First-principles data

With DFT (r2SCAN), we obtain for HfCuGe2 (space group #129) a worst-axis ρ0λ of 20.8 ×10⁻¹⁶ Ω m². Calculations on LaPd2Ga3 (space group #191) with DFT (r2SCAN) yield a worst-axis ρ0λ of 17.4 ×10⁻¹⁶ Ω m². With DFT (r2SCAN), we obtain for BaAgCd2 (space group #63) a worst-axis ρ0λ of 42.2 ×10⁻¹⁶ Ω m². With DFT (r2SCAN), we obtain for Cu14AuZn (space group #38) a worst-axis ρ0λ of 11.4 ×10⁻¹⁶ Ω m². Calculations on Fe4Pd7Pt (space group #2) with DFT (r2SCAN) yield a worst-axis ρ0λ of 16.8 ×10⁻¹⁶ Ω m² and a transport spin polarization of 65 %. With DFT (r2SCAN), we obtain for Sc3MgAu2 (space group #26) a worst-axis ρ0λ of 44.4 ×10⁻¹⁶ Ω m². With DFT (r2SCAN), we obtain for Pd5SnTe (space group #123) a worst-axis ρ0λ of 12.5 ×10⁻¹⁶ Ω m². With DFT (r2SCAN), we obtain for Ta6CrPt (space group #139) a worst-axis ρ0λ of 19.9 ×10⁻¹⁶ Ω m². With r2SCAN+rVV10, we obtain for La6Sb2PSe3 (space group C2/m) a worst-axis ρ0λ of 35.5 ×10⁻¹⁶ Ω m². Calculations on BaPd2Au (space group #166) with DFT (r2SCAN) yield a worst-axis ρ0λ of 62.8 ×10⁻¹⁶ Ω m². With DFT (r2SCAN), we obtain for ScMoAl (space group #38) a worst-axis ρ0λ of 41.2 ×10⁻¹⁶ Ω m². With DFT (r2SCAN), we obtain for ZrNiPdAl5 (space group #107) a worst-axis ρ0λ of 45.8 ×10⁻¹⁶ Ω m². With DFT (r2SCAN), we obtain for Ca2Au (space group #12) a worst-axis ρ0λ of 25.2 ×10⁻¹⁶ Ω m². Calculations on Cm6ZrO12 (space group #148) with DFT (r2SCAN) yield a worst-axis ρ0λ of 124 ×10⁻¹⁶ Ω m² and a transport spin polarization of 100 %. With DFT (r2SCAN), we obtain for YZr2Si2 (space group #127) a worst-axis ρ0λ of 17.2 ×10⁻¹⁶ Ω m². Calculations on Y2CuAl2 (space group #12) with DFT (r2SCAN) yield a worst-axis ρ0λ of 36.0 ×10⁻¹⁶ Ω m². With DFT (r2SCAN), we obtain for Sr2Rh3CuSb4 (space group #115) a worst-axis ρ0λ of 30.4 ×10⁻¹⁶ Ω m². With DFT (r2SCAN), we obtain for Sc6Mg5Al (space group #65) a worst-axis ρ0λ of 18.8 ×10⁻¹⁶ Ω m². Calculations on Ba2MgAg2 (space group #127) with DFT (r2SCAN) yield a worst-axis ρ0λ of 23.9 ×10⁻¹⁶ Ω m². With DFT (r2SCAN), we obtain for Au2Sb3 (space group #166) a worst-axis ρ0λ of 8.55 ×10⁻¹⁶ Ω m². Calculations on PdTe (space group Imm2) with DFT (r2SCAN) yield a worst-axis ρ0λ of 31.1 ×10⁻¹⁶ Ω m². With DFT (r2SCAN), we obtain for BaAuInGa2 (space group Imm2) a worst-axis ρ0λ of 22.3 ×10⁻¹⁶ Ω m². Calculations on Hf2VPt (space group #123) with DFT (r2SCAN) yield a worst-axis ρ0λ of 15.6 ×10⁻¹⁶ Ω m² and a transport spin polarization of -7 %. Calculations on Ba4Zn2Ga (space group #166) with DFT (r2SCAN) yield a worst-axis ρ0λ of 37.9 ×10⁻¹⁶ Ω m² and a transport spin polarization of -11 %.